Calculated properties

Task: estimate the r²SCAN+D3(BJ) result for C$_{16}$H$_{4}$Cl$_{4}$N$_{4}$ (P$\bar{1}$, triclinic) (-0.5% equibiaxial strain in (001)).
Answer: largest N–ligand distance in the first coordination shell 1.382 Å and lattice strain perpendicular to the (001) planes 0.947 %

Task: estimate the r2SCAN meta-GGA result for WMo3N4 (C2/m) (-2% uniaxial strain along [001]).
Answer: largest N–ligand distance in the first coordination shell 2.200 Å and average transverse strain 0.489 %